DFT results

Task: estimate the PBEsol result for the neutral point defect Vac(Au) in AuSnSb (space group No. 156) (supercell size: 27 atoms).
Answer: density of states within about 0.4 eV of the Fermi energy 0.523 states/eV per atom

Task: estimate the r2SCAN result for Pd3InSn2 (space group No. 12).
Answer: density of states within about 0.4 eV of the Fermi energy 0.434 states/eV per atom

Task: estimate the r2SCAN result for Ba2Ti2O5 (space group No. 123).
Answer: density of states within about 0.4 eV of the Fermi energy 0.373 states/eV per atom

Task: estimate the HSE06 result for the point defect Hf(W) (next to 11 Pd and 1 W) in W3Pd13 (space group No. 38) (1 out of 6).
Answer: density of states within about 0.4 eV of the Fermi energy 0.481 states/eV per atom

Task: estimate the PBEsol+SOC result for the point defect Cr(Fe) in L12 Fe3Pt (1 out of 24) (remark: doubtful).
Answer: density of states within about 0.4 eV of the Fermi energy 1.182 states/eV per atom, total spin moment per cell 57.23 μ_B, maximum atom-resolved spin moment 2.591 μ_B and largest orbital moment magnitude on any atom 0.084 μ_B

Task: estimate the PBEsol+D3(BJ) result for the point defect Bi(Ge) (next to 2 Ge and 2 Sn) in SnGe (space group No. 8) (1 out of 18).
Answer: density of states within about 0.4 eV of the Fermi energy 0.157 states/eV per atom

Task: estimate the rev-vdW-DF2 result for the neutral point defect Te(Pd) in TiPdTe4 (space group No. 164) (supercell size: 24 atoms).
Answer: density of states within about 0.4 eV of the Fermi energy 0.563 states/eV per atom

Task: estimate the N12 result for TaNb12Sb3 (space group Pmmm) (remark: doubtful: the average over energy may be far from the value at the Fermi level itself, and can even change the other way).
Answer: density of states within about 0.4 eV of the Fermi energy 0.792 states/eV per atom

Task: estimate the r2SCAN result for the neutral point defect Vac(Se) in Y6C3Se2 (space group No. 12) (supercell size: 33 atoms).
Answer: density of states within about 0.4 eV of the Fermi energy 0.433 states/eV per atom

Task: estimate the optB88-vdW result for a neutral P vacancy (next to 3 Hf and 6 Ti) in HfTiP (space group P31m) (27-atom cell).
Answer: density of states within about 0.4 eV of the Fermi energy 0.624 states/eV per atom

Task: estimate the HSEsol result for the point defect As(Cu) in Cu2Al3 (space group No. 164) (1 out of 12).
Answer: density of states within about 0.4 eV of the Fermi energy 0.222 states/eV per atom

Q: What does MS0 give for Co substituting for Pd in Ti6PdSb (space group Pm-3) (1 in 4) (remark: doubtful: the average over energy may be far from the value at the Fermi level itself, and can even change the other way)?
A: The density of states within about 0.4 eV of the Fermi energy is 1.083 states/eV per atom.

Q: What does HSE06 give for the point defect P(Sb) in Zr5TaSb2 (space group No. 15) (1 out of 8)?
A: The density of states within about 0.4 eV of the Fermi energy is 0.616 states/eV per atom.

Task: estimate the HSE06 result for Os substituting for Fe (site 3 of 5) in Fe10O11 (space group P-1) (1 in 20) (remark: not the ground state).
Answer: density of states within about 0.4 eV of the Fermi energy 0.038 states/eV per atom, degree of spin polarisation around E_F -100 %, total spin moment per cell 80 μ_B and maximum atom-resolved spin moment 3.979 μ_B

Q: What does PBEsol give for Co2PtAl4 (space group No. 12)?
A: The density of states within about 0.4 eV of the Fermi energy is 0.420 states/eV per atom and the mixing energy relative to Pt3Al4 and Co3Al4 in the R-3m structure is 0.851 meV/atom.

Q: What does HSE06 give for TaFeAs (space group No. 189) (remark: doubtful: the cell isn't fully relaxed)?
A: The density of states within about 0.4 eV of the Fermi energy is 0.447 states/eV per atom, the degree of spin polarisation around E_F is -11.65 % and the maximum atom-resolved spin moment is 2.880 μ_B.

Q: What does r2SCAN give for Sr2Ag3In6 (space group P31m)?
A: The density of states within about 0.4 eV of the Fermi energy is 0.396 states/eV per atom.

Q: What does HSE06 give for the point defect Hg(Au) (site 2 of 3) in Au3Cu (space group No. 12) (1 out of 24)?
A: The density of states within about 0.4 eV of the Fermi energy is 0.250 states/eV per atom.

Q: What does HSE06 give for a neutral Si vacancy (next to 4 Si, 2 Ta and 2 Ti) in ZrTiTa2Si8 (space group Amm2) (36-atom cell)?
A: The density of states within about 0.4 eV of the Fermi energy is 0.277 states/eV per atom.

Task: estimate the PBEsol result for the point defect Mg(Mn) in TiTaMn4 (space group No. 216) (1 out of 16).
Answer: density of states within about 0.4 eV of the Fermi energy 1.277 states/eV per atom, degree of spin polarisation around E_F 8.93 %, total spin moment per cell 5.078 μ_B and maximum atom-resolved spin moment 0.485 μ_B

Task: estimate the HSE06 result for the point defect Mg(Si) in CoNiSi (space group No. 62) (1 out of 8) (remark: doubtful: the average over energy may be far from the value at the Fermi level itself, and can even change the other way).
Answer: density of states within about 0.4 eV of the Fermi energy 0.230 states/eV per atom

Task: estimate the LDA result for PtAg3 (space group No. 221) (remark: doubtful).
Answer: density of states within about 0.4 eV of the Fermi energy 0.306 states/eV per atom

Task: estimate the HSE12s result for the neutral point defect Vac(Cu) in SrCu4As2 (space group No. 136) (supercell size: 28 atoms).
Answer: density of states within about 0.4 eV of the Fermi energy 0.155 states/eV per atom

Task: estimate the SOGGA result for the neutral point defect Vac(Nb) in Ba3YNb2O9 (space group No. 164) (supercell size: 30 atoms).
Answer: density of states within about 0.4 eV of the Fermi energy 0.728 states/eV per atom